Calculated properties

- GaCl3 adsorbed on bare RuAl(110), coverage 1.00 per nm², reacted: split into GaCl (on Ru) and 2 × Cl (on Al and Ru), 2 Ga-Cl bonds opened: r2SCAN+rVV10 nonlocal dispersion term of the adsorption energy -0.53 eV
- clean C54-TiSi2(001) surface, reaction MoCl5 → MoCl4* + Cl* at a full inhibitor layer of (dimethylamino)trimethylsilane (bound by SiMe3(NMe2) → SiC3H9* + C2H6N*; 1.3 per nm²), 1.57 nm² supercell, gas pressure 10 Pa: transition-state theory on optB88-vdW//r2SCAN+rVV10 (remark: not checked against measurements; from a constrained structure, not a true saddle; other bonds change too; the slab has a lower form; with estimated vibrations) log10 of the reverse rate constant in s⁻¹ (400 °C) 4.0
- zinc-blende GaP (F-43m), interstitial Cr: HSE06 (remark: a lower state may be missing; a charge may not be stable; this method missed its lab check) highest stable charge 2 e
- zinc oxide (ZnO), Cu replacing Zn adjacent to interstitial H, charge 0, Cs symmetry, local vibrational mode: the highest of 4, mainly a stretch of O-H: r2SCAN harmonic wavenumber 3288 cm-1, harmonic wavenumber (D in place of the defect's H) 2394 cm-1, harmonic wavenumber (¹⁸O in place of ¹⁶O at an O 0.99 Å from the defect's H) 3277 cm-1
- a-In-Ga-Zn-O with an In:Ga:Zn atomic ratio of 2:1:3: r2SCAN (remark: a learned potential made the glass) share of In atoms with coordination number 4 4 %, share of In atoms with coordination number 5 41 %, share of In atoms with coordination number 6 55 %, share of In atoms with coordination number 7 1 %
- amorphous In-Ga-Zn oxide (In:Ga:Zn = 3:1:2), In atom (neighbours O at 2.05, 2.22, 2.33, 2.44 and 2.63 Å; H at 1.70 Å; nearest metal Zn at 3.05 Å; 1.7 Å from the defect) at interstitial H (charge -1; as H on metal; nearest metals In at 1.7 Å, Ga at 1.9 Å, Zn at 2.9 Å, Ga at 3.0 Å and Ga at 3.2 Å): HSE06 ΔSCF on r2SCAN geometries (remark: not checked against measurements; a learned potential made the glass; usually not the lowest form at this charge; without the cell's charged background, about 0.2 eV higher per unit of positive charge) core-level In 3d binding-energy shift (relative to its element's mean in the defect-free film) 0.16 eV
- CO2 adsorbed on Co(0001): r2SCAN+rVV10//rev-vdW-DF2 (remark: the same calculation in rev-vdW-DF2 missed its lab check) adsorption energy (negative if bound) -0.23 eV, formation energy (against H2O(g), CH4(g) and H2(g)) 2.10 eV
- a-SiO2 after densification, one Kr atom, at the migration bottleneck of one glass model, inside a ring with 9 Si and 9 O members, centred 1.43 Å from the nearest atom before gas insertion, tightest contact 2.59 Å from guest Kr to host O: rev-vdW-DF2 on r2SCAN+rVV10 geometries (remark: not checked against measurements; the glass is a bond-switching model) barrier to permeation (highest point of the easiest path through the glass, relative to the free gas) 3.85 eV, barrier to diffusion (highest point of the easiest path through the glass, relative to the lowest site) 3.17 eV